DFT results

RuOsSi2 in Fm-3m, wavelength: 633, thickness: 10 / PBEsol / average C_abs/V of a small sphere in water (λ = 400–700 nm) 8.3 μm² per μm³ / average C_abs/V of a small sphere in water (λ = 700–1350 nm) 10.5 μm² per μm³ / average interband ε2 from 800 to 2500 nm 6.0
niobium diphosphide in C2/m / r²SCAN / average C_abs/V of a small sphere in water (λ = 400–700 nm) 7.2 μm² per μm³